Ti3AlN [Cmcm], (010) surface, ending in half a plane of Al over 2 Ti | r²SCAN | work function 4.0 eV
Ba₅SrMg₄ [P4/mmm], (100) surface, terminated by 5 Ba, with SrMg₄ beneath | r²SCAN | work function 2.4 eV
La₂Mg₄CoCu [Amm2], (102) surface, La-terminated, with Mg beneath | r²SCAN | work function 3.0 eV
Ba₂PdO₂F₂ [I4/mmm], (103) surface, terminated by half a plane of O, with F beneath | r²SCAN | work function 4.2 eV
LaRu₂RhB₂ [Cmmm], (110) surface, B-terminated, with RuRh beneath | r²SCAN | work function 5.3 eV
MoAl₅ [P6₃22], (101̄0) surface, MoAl₃-terminated, with MoAl₃ beneath | r²SCAN | work function 4.1 eV
YAuIn [P6̄2m], (0001) surface, Y₃Au-terminated, with Au₂In₃ beneath | r²SCAN | work function 3.1 eV
ZrS [I41md], (103) surface, ending in S over ZrS | r²SCAN | work function 3.9 eV
Sb₁₆Se₃ [R3̄m], (101̄4) surface, Sb-terminated, with Sb, Sb, Se and Sb beneath | r2SCAN+rVV10 | work function 4.4 eV
Mo₃S₄ [P1̄], (101̄) surface, terminated by 2 S, with Mo beneath | r²SCAN | work function 4.9 eV
D022 VPd3 [I4/mmm], (001) surface, ending in half a plane of Pd over VPd | r²SCAN | work function 4.5 eV
ZrCu5 [F-43m], (100) surface, ending in 2 Cu over Zr | r²SCAN | work function 4.5 eV
InRu₂O₆ [P3̄m1], (101̄0) surface, terminated by half a plane of O, with half a plane of O, half a plane of InRu₂, half a plane of O, half a plane of O and 2 O beneath | r²SCAN | work function 5.8 eV
MnNi₄ [I4/m], (110) surface, Ni-terminated, with Ni, Ni and Ni beneath | r²SCAN | work function 4.3 eV
NiGaCr₄Se₈ [F4̄3m], (111) surface, Ga-terminated, with 4 Se beneath | r²SCAN | work function 5.9 eV
Hf9Mo4Si [P63/mmc], (0001) surface, ending in 3 Hf over Hf3Mo3Si | r²SCAN | work function 3.1 eV